First-principles data

When a Mg–vacancy defect pair (MgGa–VGa) in monoclinic Ga₂O₃ (on the Ga site with 4 O neighbours at a mean 1.84 Å and the Ga site with 6 O neighbours at a mean 2.00 Å, net spin 2 μB at charge -2 and 1 μB at charge -3, in a metastable form at charge -3) is calculated with HSE06 (remark: the pair isn't bound at some charges; the host also self-traps holes; its two charges lie on unlike sites; from an extrapolated curve; such barriers missed their lab check, and real ones can be far lower), the height of the crossing point above the initial-state minimum in the configuration coordinate diagram, hole capture at q = -3 is 0.47 eV.
When gaseous SbCl3(thf) (name: trichloro(tetrahydrofuran)antimony) is calculated with binary-encounter-Bethe (BEB) theory on G0W0 levels//ωB97X-D3(BJ) (remark: this method missed its lab check), the peak electron-impact total ionization cross section (TICS) is 27.4 Å².
We ran LAK on r2SCAN geometries on a Zn atom (bonded to 4 O at 1.92 to 2.04 Å) in amorphous indium-zinc oxide (1:5 In:Zn) (defect-free, quenched sample 4) (remark: such values missed their lab check; a learned potential made the glass) and found that its ⁶⁷Zn quadrupole coupling constant (C_Q) is 23.4 MHz.
When the reaction Ru(CH2CHCH2)2(cod)* → Ru(CH2CHCH2)(cod)* + CH2CHCH2* on Ru(0001) precovered with 7.5 O per nm² (1.59 nm² cell, cod: 1,5-cyclooctadiene) is calculated with harmonic transition-state theory on r2SCAN+rVV10//rev-vdW-DF2 (remark: the same calculation in rev-vdW-DF2 missed its lab check on clean surfaces' barriers; any barrier to entering the layer is left out; the saddle is mainly another motion than the bond's breaking; may be too fast, as any rise to the separated fragments isn't counted), the log10(reaction probability per collision from the gas) at 300 °C, site blocking by the layer ignored is -0.3.
When an O atom (bonded to 1 In and 3 Zn; 3.24 Å from the defect) at an O vacancy (charge 0; the missing O was bonded to 4 Zn; nearest metals Zn at 1.6 Å, Zn at 1.8 Å, Zn at 1.9 Å, Zn at 2.6 Å and Ga at 3.5 Å) in a-In–Ga–Zn–O with cation ratio In:Ga:Zn = 1:3:6 is calculated with HSE06 on r2SCAN geometries (remark: such values missed their lab check; a learned potential made the glass), the ¹⁷O C_Q is -1.07 MHz.
When vacancy-mediated migration of Sc in cubic Ir (space group Fm3̄m, no. 225) (on Ir's site, paired with a vacancy of Ir) is calculated with optB86b-vdW on r2SCAN geometries (remark: the same calculation in r2SCAN missed its lab check on differences between solutes), the Ea for diffusion, equilibrium cv is 4.24 eV and the extrinsic diffusion activation energy (fixed vacancy concentration) is 2.48 eV.
When cleavage along the (011̄2) plane of rhombohedral Sb (space group R3̄m, no. 166) (A7 structure, cut between atomic planes 2.92 Å apart) is calculated with r2SCAN, the rigid-body separation energy E_sep at a crack opening of 1.05 Å is 0.600 J m⁻², the rigid-body separation energy E_sep at a crack opening of 1.4 Å is 0.741 J m⁻², the rigid-body separation energy E_sep at a crack opening of 1.9 Å is 0.855 J m⁻², the rigid-body separation energy E_sep at a crack opening of 2.6 Å is 0.922 J m⁻², the rigid-body separation energy E_sep at a crack opening of 3.6 Å is 0.948 J m⁻² and the rigid separation energy in the large-separation limit is 0.955 J m⁻².
When interstitial Ru in 4H-SiC (space group P63mc) (4H polytype, charge -1, spin 1/2, about C1 symmetry, nucleus: Si with 3 C at 1.85 to 1.96 Å and 1 Ru at 2.16 Å, 2.16 Å from the atom with the most spin) is calculated with HSE06 (remark: the isotropic part lacks core polarization), the A_iso(²⁹Si) is -32.4 MHz and the A_dip(²⁹Si) (A∥ = A_iso + 2A_dip) is -4.95 MHz.